According to r²SCAN+rVV10, a Cl atom (bonded to 3 Ru of the surface; one of 2 alike) of reacted Si(nPr)Cl3 (split into C3H7ClSi (on O and Ru) and 2 × Cl (on Ru)) on Ru(0001)-p(2×2)-O (θ = 1/4, hcp sites) (adsorbed at an areal density of 0.99/nm²) (remark: other products may be lower) has a shortest bond length Cl-Ru (to the surface) of 2.46 Å, a longest bond length Cl-Ru (to the surface) of 2.54 Å and a height above the adsorbate-free surface's top heavy atom of 0.8 Å.